Within ωB97X-D3(BJ), gaseous WEtF5 (name: ethylpentafluorotungsten) is found to have a W Hirshfeld charge of 0.92 e, a Hirshfeld fragment charge of C2H5 of -0.01 e and a Hirshfeld partial charge on each fluorine atom of -0.18 e.